First-principles data

Nb2TeSI2 (Imm2), gap: G0W0, wavelength: 1064, thickness: 500
functional: an independent-particle absorption spectrum (r²SCAN+rVV10, shifted to G0W0's gap)
remark: on G0W0's gap
optical absorption coefficient α at 1064 nm: 2.65 per μm
theoretical maximum solar cell efficiency for a film 500 nm thick: 19.7 %
optical constant n at 1064 nm: 2.95
optical anisotropy Δn (1064 nm): 0.669

SbTeI (C2/m)
functional: an independent-particle absorption spectrum (r²SCAN+rVV10, shifted to G0W0's gap)
optical absorption coefficient α at 1064 nm: 0.00 per μm
optical anisotropy Δn (1064 nm): 0.667
optical constant n at 1064 nm: 3.53
theoretical optical absorption edge minus bandgap: 0.45 eV